Crystal  Space group  System  Functional  Result
Zr₂Ir  #140  sheared by +3% between the [100] and [001] axes  PET-OMat-S (machine-learned potential)  total energy per atom referenced to zero strain 2.309 meV per atom; shear component of the stress tensor 1.240 GPa
InAl₂N₃  #156  +3% axial strain along [0001] at fixed cross-section  MACE-MPA-0 (machine-learned potential)  total energy per atom referenced to zero strain 12.67 meV per atom; uniaxial stress (tension positive) 10.77 GPa
AlB3N4  Cm  +0.8% uniaxial strain along [100]  r2SCAN+rVV10  total energy per atom referenced to zero strain 0.252 meV per atom; uniaxial stress (tension positive) 1.646 GPa
HgZn₄Se₂Te₃  #160  -2.4% uniaxial strain parallel to [11-20]  DFT (PBEsol)  total energy per atom referenced to zero strain 2.719 meV per atom; uniaxial stress (tension positive) -1.420 GPa
SiP  #164  (0001) plane strained biaxially by -2%  r2SCAN+D3(BJ)  total energy per atom referenced to zero strain 11.27 meV per atom; mean in-plane normal stress in the tension-positive convention -4.492 GPa
KAuC₂  #131  (001) plane strained biaxially by -2.4%  DFT (r2SCAN)  total energy per atom referenced to zero strain 22.14 meV per atom; mean in-plane normal stress in the tension-positive convention -6.295 GPa
ZrIrZnIn  #216  +2% axial strain along [110] at fixed cross-section  PET-OMat-S (machine-learned potential)  total energy per atom referenced to zero strain 4.549 meV per atom; uniaxial stress (tension positive) 3.952 GPa
In₃Al₂GaSb₆  #157  ε_biax = +1.5% in the (0001) plane, all other strains zero  DFT (LDA)  total energy per atom referenced to zero strain 5.204 meV per atom; mean in-plane normal stress in the tension-positive convention 1.728 GPa